With the RPA on formation and cohesion (on r2SCAN's orbitals), we obtain for BeB2C2 (space group Pmmn) a formation energy by the RPA of -0.19 eV per atom and a cohesive energy by the RPA of 5.90 eV per atom.
Calculations on ilmenite-type manganese metastannate (space group R-3) with the RPA on formation and cohesion (on r2SCAN's orbitals) (remark: from α-Mn, white Sn and O2 molecules) yield a formation energy by the RPA of -1.981 eV per atom.